{"formula": "hydroxylated α-cristobalite SiO2(101) (4.9 OH/nm², single silanols)", "case": "etch step (*O)SiF3 + HCl(g) + NH3(g) → *OH + NH3(g) + SiClF3(g) (HCl breaking the last Si-O back bond, with NH3 as the proton's relay; once the site has reacted with 2 HF), simulation box with 1.63 nm² in-plane area", "xc": "r²SCAN+rVV10", "zero-point correction to the reaction energy (from the separated reactants to the separated products) [eV]": 0.10}
{"formula": "Si0.5Ge0.5(100)-(2×1) with one Cl per dimer atom", "case": "etch step (*Ge)(*Si)(*SiCl)GeCl + Cl(g) → (*Si)(*SiCl)GeCl2 + *Ge• (Cl• breaking the Ge-Ge back bond), at a site where one Ge atom starts bonded to Cl at 2.16, Si at 2.41, Si at 2.47, Ge at 2.44 Å, 1.22 nm² cell", "xc": "r²SCAN+rVV10", "remark": "its electronic state is in doubt; one random arrangement of the alloy; other bonds change too; without the halogen atom's spin-orbit coupling", "zero-point correction to the reaction energy (from the separated reactants to the product) [eV]": 0.02}
{"formula": "fluorine-passivated β-Ga2O3(010) with 11.6 fluorine atoms per nm²", "case": "ligand transfer F* + CH3COCl → Cl* + CH3COF, which hands Cl to a top Ga atom (originally bonded to 3 F and 2 O), periodic surface cell, 1.37 nm² in area", "xc": "r²SCAN+rVV10", "remark": "the ligand ends on another atom; the surface is metastable, as it has a lower form", "zero-point correction to the reaction energy (from the separated reactants to the separated products) [eV]": 0.02}
{"formula": "hexagonal La2O3(0001) hydroxylated to 10.0 OH/nm²", "case": "reaction O-H* + O-Zr(C5H5)(NMe2)2* → (O)2Zr(C5H5)(NMe2)* + HNMe2 (later ligand exchange; following O-H* + ZrCp(NMe2)3 → O-Zr(C5H5)(NMe2)2* + HNMe2; the grafted Zr is bonded to one O and one OH of the surface), slab model with a 1.20 nm² lateral cell", "xc": "r²SCAN+rVV10", "remark": "may be largely strain; other bonds change too", "zero-point correction to the reaction energy (to the separated products) [eV]": 0.00}